Simulation summary

Formula; Space group; Method; Static refractive index n(0); Electronic part of the relative permittivity (εel); Index of refraction at 589 nm; Long-wavelength Δn; Birefringence Δn at 589 nm; Photon energy at which the direct absorption coefficient reaches 1 μm⁻¹ [eV]
Ba3ScSb3; P21/c; r2SCAN+rVV10 shifted to the HSE06 gap; 2.89; 8.34; 3.43; 0.126; 0.408; 1.64